PBE0-D3(BJ) run on gas-phase reaction GaHI2 → GaHI + I finished: Ga-I bond length to the leaving ligand in the reactant = 2.469 angstrom, total Wiberg-Mayer bond order to the leaving ligand = 1.14, k_rel (relaxed force constant) of the bond undergoing dissociation = 170 N/m, Q_Bader(L), L = leaving ligand, reactant geometry = -0.41 e, D_e to unrelaxed fragments = 328 kJ mol⁻¹